Simulation summary

optB88-vdW//rev-vdW-DF2 run on reaction of adsorbed Al(CH3)3Cl with adsorbed RhCl2 to form adsorbed Al(CH3)2Cl and Rh(CH3)Cl2 on Rh(111) (remark: the same calculation in rev-vdW-DF2 missed its lab check; a pose with a barely broken bond is lower; only an estimate, as no saddle converged; further bonds break past the saddle) finished: energy barrier measured from the isolated adsorbed reactants = 0.12 eV
r2SCAN+rVV10 run on hydrogenated amorphous silicon carbide (SiC:H) with 42% H (modelled as Si40C44H60), reaction Si-CH3 + HCl → Si-Cl + CH4 of one molecule with one Si-CH3 bond, at one 1.87 Å bond picked for a low transition state, with the attacked Si bonded to 1 H and 3 C, and the leaving C to 3 H and 1 Si at angles of 107°, 112° and 114° to the bond (remark: not checked against measurements; the glass is a bond-switching model) finished: E(pre-reaction complex) − E(empty glass) − E(free molecule) = -0.06 eV
r2SCAN+rVV10 run on unsupported 12-cation-layer (010) slab cleaved from ferroelectric o-HfO2 (Pca21), bulk P ∥ c, clean slab (remark: not checked against measurements) finished: mean Bader charge of the cations in cation layer 1, counted inward from the surface and averaged over the two faces = 2.57 e, mean Bader charge of the cations in cation layer 2, counted inward from the surface and averaged over the two faces = 2.65 e, mean Bader charge of the cations in cation layer 3, counted inward from the surface and averaged over the two faces = 2.66 e, mean Bader charge of the cations in cation layer 4, counted inward from the surface and averaged over the two faces = 2.66 e, mean Bader charge of the cations in cation layer 5, counted inward from the surface and averaged over the two faces = 2.66 e, mean Bader charge of the cations in cation layer 6, counted inward from the surface and averaged over the two faces = 2.66 e
rev-vdW-DF2//r2SCAN+rVV10 run on AlCl3 adsorbed on the hydroxylated (110) surface of rutile SnO2 carrying 4.7 terminal and 4.7 bridging OH per nm², associative (non-dissociative) adsorption at 0.78 nm⁻² (remark: not checked against measurements; depends on the slab's thickness; a bond of the surface opens) finished: adsorption energy referenced to half a gas-phase Al2Cl6 molecule = -1.30 eV
ωB97X-D3(BJ) run on gaseous HfCl3(NCO)⁻, doublet, anion of: trichloro(isocyanato)hafnium finished: Hf(center)–Cl(ligand) distance = 2.416 Å, distance between the hafnium and nitrogen atoms = 2.109 Å, smallest angle subtended at hafnium by two bonded chlorine atoms = 97 °, largest chlorine–hafnium–chlorine bond angle = 142 °, smallest Cl–Hf–N bond angle = 95 °, largest Cl–Hf–N bond angle = 141 °
r2SCAN+rVV10 run on MeSH adsorbed on a free monolayer of MoS2, associative (non-dissociative) adsorption at 0.72 nm⁻² finished: adsorbate charge state from Bader charge analysis (net charge, electron gain negative) = 0.04 e, E_vac(after adsorption) − E_vac(before adsorption) = -0.17 eV
RPBE//rev-vdW-DF2 run on cleavage of hydrogen from surface-bound SiH3CH3, with SiH2CH3 and H both staying adsorbed, on CoSi2(111) terminated by silicon (remark: the reactant is unbound in this method, so this means little) finished: Ea from the adsorbed reactant = 0.54 eV
transition-state theory on r2SCAN+rVV10 run on α-cristobalite SiO2(101) with 4.9 NH2 per nm², reaction N-H* + HfCl4 → N-HfCl3* + HCl, 1.63 nm² cell, gas at 10 Pa (remark: not checked against measurements; the slab has a lower form; the surface is metastable, as it has a lower form) finished: Arrhenius activation energy of the gaseous product's desorption step, 250 °C = 0.24 eV, log10(A_des / s⁻¹) for the gaseous product at 250 °C = 15.3, common logarithm of k_des in s⁻¹ for the volatile product at 250 °C = 13.0
ωB97M(2) with measured sublimation enthalpies run on reaction MoHCp(CO)3(g) + 5 O2(g) → Mo(s) + 5 CO2(g) + 3 CO(g) + 3 H2(g) (remark: the same calculation in ωB97M-V missed its lab check) finished: enthalpy of reaction at 298 K = -19.68 eV
transition-state theory on HSE06-D3(BJ)//r2SCAN+rVV10 run on a-Si3N4 surface bearing 4.3 NH2 groups and 4.3 NH groups per nm², reaction Ru(chd)(CO)3 → Ru(chd)(CO)2* + CO (Ru(chd)(CO)3 = tricarbonyl(1,3-cyclohexadiene)ruthenium) at a full inhibitor layer of acetylacetone (enol) (bound by Hacac + NH2* → C5H7O2* + NH3; 3.4 per nm²), supercell area 1.16 nm², p_gas = 10 Pa (remark: not checked against measurements; from a constrained structure, not a true saddle; its edge-sharing tetrahedra may be unusually reactive; one patch of a glass that a learned potential made; the slab has a lower form; with estimated vibrations) finished: log10 of the rate constant from the adsorbed state in s⁻¹ at 250 °C = -41.4
LC-ωPBE-D3(BJ)/SMD//B3LYP-D4 run on H3PO4-induced Ge-Ge bond breaking in Ge(GeH3)(OH)2-GeH3 (a germanium cluster model) in water, 3 extra explicit H2O, [etchant] = 1 M, direct, adduct-free alternative to the lowest pathway found (remark: this method missed its lab check; ωB97M-V's barriers for Ge and SiGe are far above those from measured etch rates) finished: activation free energy at 25 °C (largest rise from the reactants or any earlier minimum) = 157.3 kJ/mol
r²SCAN run on amorphous Ga-Zn oxide (Ga:Zn = 1:1), Ga atom (neighbours O at 1.78, 1.84 and 1.87 Å; nearest metal Zn at 2.71 Å; 1.93 Å from the defect) with the most spin in its sphere at an O vacancy holding two H (charge +1; as H2; the missing O was bonded to 2 Ga and 2 Zn; nearest metals Ga at 1.9 Å, Zn at 2.4 Å, Zn at 3.0 Å, Zn at 3.0 Å and Ga at 3.1 Å) (remark: not checked against measurements; a learned potential made the glass; this method's Ga and In couplings were 30 to 70% too small in two measured radicals; the isotropic part lacks core polarization; this form is never the stable one in HSE06) finished: a_iso for ⁶⁹Ga = 1327 MHz, smallest-magnitude principal component of the ⁶⁹Ga HFC tensor = 1269 MHz, ⁶⁹Ga hyperfine tensor eigenvalue of second-largest magnitude = 1275 MHz, ⁶⁹Ga hyperfine tensor eigenvalue of greatest magnitude = 1436 MHz
PBEsol with a finer k-mesh on r2SCAN+rVV10 geometries run on a shorted capacitor of polar (Pca21) Hf0.5Zr0.5O2 (001) between Hf-ended HfN(111) electrodes, 8 cation planes thick, ordered alloy, rock-salt HfN strained to fit the film, abrupt single-domain model, polarization counted from cubic fluorite (remark: the same calculation in r2SCAN+rVV10 missed its lab check; the electrode is strained by up to 5.3%; includes any change in the interface's bonding) finished: ΔΦB for electrons (P away from electrode − P toward electrode) = 0.28 eV
r2SCAN+rVV10 run on bare Ir(111) slab, reaction H2 → H* + H*, in-plane cell area 1.02 nm² (remark: not checked against measurements) finished: reaction energy with the products still adsorbed, referenced to the separated reactants = -0.95 eV
optB88-vdW//rev-vdW-DF2 run on Si3H8* → SiH3SiHSiH3* + H* on Si-terminated TiSi(210) (b < c < a) (remark: not checked against measurements; an adsorbate has partly split) finished: ΔEr (each adsorbed species calculated separately) = -0.06 eV
ωB97M-V//ωB97X-D3(BJ) run on gaseous TaF4(OH), name: tetrafluoro(hydroxo)tantalum (remark: not checked against measurements) finished: vertical IP = 13.72 eV, first adiabatic ionization energy = 11.53 eV, electron affinity (vertical) = 0.27 eV, adiabatic electron affinity EA_ad = 0.97 eV, negative-ion vertical detachment energy = 2.18 eV
a collision-limit estimate on CCSD(T)//PBE0-D3(BJ) with Lindemann falloff run on gas-phase reaction Al(Me-amd)(CH3)2 → Al(Me-amd)(CH3) + CH3, Me-amd: N,N'-dimethylacetamidinate (remark: not checked against measurements) finished: decadic logarithm of the maximum rate coefficient in s⁻¹ at 300 °C in 100 Pa of N2 = -13.8
r²SCAN run on (11-21) twin grain boundary in WC-structured TaN finished: d_min(N-N) = 2.80 Å, shortest N-Ta contact = 2.11 Å, d_min(Ta-Ta) = 2.73 Å
PBEsol on r2SCAN geometries run on ZnTe in F-43m, interstitial He at the coherent twin boundary on (111), a rotation twin, charge 0 (remark: not checked against measurements) finished: segregation energy at the lowest-energy site in the fault (negative = bound) = -0.100 eV
LAK on r2SCAN geometries run on amorphous multicomponent oxide with In, Ga and Zn cations in a mole ratio of 2:1:2, O atom (bonded to 3 Zn; 3.30 Å from the defect) at an O vacancy holding one H (charge -1; as H on metal; the missing O was bonded to 2 In and 2 Zn; nearest metals In at 2.2 Å, In at 2.2 Å, Zn at 2.5 Å, Zn at 2.9 Å and Zn at 3.0 Å) (remark: such values missed their lab check; a learned potential made the glass; it may ionize in a larger cell; metals trap two of the electrons, and in HSE06 such forms are almost never as stable as charge +1; includes a lasting rearrangement of the glass) finished: oxygen-17 quadrupolar coupling C_Q = 4.78 MHz
r²SCAN run on amorphous InGaZnO4, In atom (with a share of the trapped electrons; neighbours O at 2.10, 2.30 and 2.34 Å; nearest metal In at 2.82 Å; 2.56 Å from the defect) at interstitial H (charge -1; as a hydroxyl; nearest metals In at 2.5 Å, In at 2.5 Å, In at 2.6 Å, Zn at 2.9 Å and Ga at 3.1 Å) (remark: not checked against measurements; a learned potential made the glass; metals trap two of the electrons, and in HSE06 such forms are almost never as stable as charge +1; includes a lasting rearrangement of the glass; without the cell's charged background, about 0.2 eV higher per unit of positive charge; with the core hole its sign may differ) finished: initial-state indium 1s core-electron binding energy minus its mean value in the film without defects = 0.58 eV, ΔEB(In 1s, initial state) with respect to the same site in the defect-free cell = 0.69 eV
HSE run on monoclinic P21/c HfO2 co-doped with Ba (6.25%) and Mo (6.25%) on the cation sublattice, fully relaxed Hf28Ba2Mo2O64 supercell, one special quasi-random structure (remark: not checked against measurements) finished: pseudocubic lattice parameter, shortest axis = 5.150 Å, bpc (apc ≤ bpc ≤ cpc) = 5.196 Å, longest cell edge in the pseudocubic setting = 5.442 Å
HSE06 on r2SCAN+rVV10 geometries run on tetragonal (P42/nmc) ZrO2 with Al on 6.25% of the cation sites, compensating vacancies on 1.56% of the O sites and uncompensated vacancies on 3.12% of the O sites, stress-free, one quasi-random Zr30Al2O61 cell (remark: not checked against measurements) finished: ΔE_HOMO relative to the polar Pca2_1 phase, aligned at the anions = -0.14 eV, conduction band minimum relative to that of the polar Pca21 phase (aligned at the anions) = 0.26 eV
r2SCAN-D4//PBE0-D3(BJ) run on gas-phase reaction ZnCl(OSiMe3) → ZnCl + OSiMe3 (remark: not checked against measurements) finished: DH_298 (bond dissociation enthalpy) = 402.9 kJ/mol
HISS run on N on O's site in amorphous Ga-Zn oxide (Ga:Zn = 1:2), at an O site originally bonded to Ga at 1.92 Å, Zn at 1.96 Å, Zn at 1.99 Å, Zn at 2.09 Å (remark: a learned potential made the glass; not checked against measurements, and a related check on crystals missed; one site in one model) finished: ΔE for filling V_O with ½N2 (q = 0 → -1, EF = E_CBM, negative if favorable) = -0.28 eV, ΔE for filling V_O with ½N2 (q = +2 → -1, EF = E_CBM, negative if favorable) = -1.72 eV
HSE06 (partly with r2SCAN force constants) + T-matrix and Boltzmann transport run on zinc-blende SiC, substitutional Ba impurity at the C site (Ba_C), q = +4, n_def = 1 × 10²⁰ cm⁻³, no scattering by free carriers (remark: the same calculation in r2SCAN missed its lab check on dopants that give free carriers; the defect's scattering is probably a little low; from a small supercell, whose images affect the defect strongly) finished: average phonon-defect scattering rate at 2 THz due to force-constant changes only = 0.53 ns⁻¹, average phonon-defect scattering rate at 3 THz due to force-constant changes only = 4.1 ns⁻¹, average phonon-defect scattering rate at 4 THz due to force-constant changes only = 47 ns⁻¹, average phonon-defect scattering rate at 6 THz due to force-constant changes only = 83 ns⁻¹, average phonon-defect scattering rate at 8 THz due to force-constant changes only = 180 ns⁻¹, average phonon-defect scattering rate at 12 THz due to force-constant changes only = 200 ns⁻¹
r2SCAN on HSE06 geometries run on zinc-blende InP in F-43m, P monovacancy (V_P), charge +2, spin 1/2, about C3v symmetry, nucleus: In with 4 P at 2.55 to 2.59 Å, 3.99 Å from the atom with the most spin, mean of 3 alike (remark: this charge is never the stable one; the isotropic part lacks core polarization; in a test radical the isotropic part was over 25% off the all-electron value) finished: ¹¹⁵In isotropic hyperfine constant = 15.4 MHz, anisotropic ¹¹⁵In hyperfine interaction constant b (A∥ = a + 2b) = 2.16 MHz
r²SCAN run on w-ZnO:Sr with Sr at 16.7% of cation sites, stress-free, single Zn40Sr8O48 special quasirandom structure, collective polarization reversal through the hexagonal-BN-like intermediate (remark: the same calculation in r2SCAN+rVV10 missed its lab check; real films switch at far lower fields) finished: intrinsic Ec from the steepest slope of the path (forward) = 19.4 MV/cm, intrinsic coercive field for backward switching, from the steepest slope of the energy path = 18.0 MV/cm
r2SCAN with half a core hole run on amorphous multicomponent oxide with In, Ga and Zn cations in a mole ratio of 4:2:3, O atom (neighbours Ga at 1.82 Å (which has 4 O), Zn at 2.01 Å (5 O), In at 2.03 Å (5 O)), defect-free, melt-quenched sample 4, broadened by 1 eV, energy scale aligned to the experimental peak of ZnO (remark: not checked against measurements; a learned potential made the glass) finished: maximum cross-section σ_max of the 1st of 2 O K-edge absorption peaks = 1.11 Mb, cross section at the 2nd of 2 maxima in the O K-edge NEXAFS = 0.63 Mb
ωB97X-D3(BJ) run on saddle point for the gas-phase ZrCl4 + HI → ZrCl3I + HCl protonolysis reaction, S = 0 pathway finished: distance between the Zr and Cl atoms of the bond being broken = 2.54 Å, Mayer bond order of the breaking Zr–Cl bond = 0.66, distance between the H and I atoms of the bond being broken = 1.85 Å, Mayer bond order of the breaking H–I bond = 0.52, incipient Zr–I bond distance = 2.94 Å, MBO of the forming Zr–I bond = 0.60
r²SCAN run on S at the Rh(111)/β-Si3N4(0001) coincidence interface, substituting for Rh 1.1 Å from the interface plane, one solute atom per 1.56 nm², matched at 25:3 surface cells, rotated by 30°, Si3N4 strained by 2% and 2% (remark: not checked against measurements; an idealized interface, with no sites tried inside the Si3N4) finished: segregation energy from substitutional solution in bulk rhodium (negative when the solute is bound) = -2.07 eV
ωB97M-V//ωB97X-D3(BJ) run on gas-phase dissociative electron attachment e⁻ + TaCl3(NEtMe) → TaCl2(NEtMe) + Cl⁻ (remark: not checked against measurements; a ground state's spin is unsure; spin-contaminated) finished: 0 K thermochemical limit for the reaction = 1.02 eV